Computed values

Compound, Space group, Case, Theory, Remark, Average electron effective mass [m_0]
Zn₃Se₂Te, P6₃mc, -, mBJ, -, 0.19
Al₂Ga₂In₃P₇, R3m, +1.2% biaxial strain in the (10-10) plane, DFT-LDA, -, 0.11
Ge₂SbGaS₅, P3m1, -, rev-vdW-DF2, doubtful: the gap is so narrow that the bands may be inverted, 0.26
SnGeO4, P321, -, r2SCAN meta-GGA, -, 0.44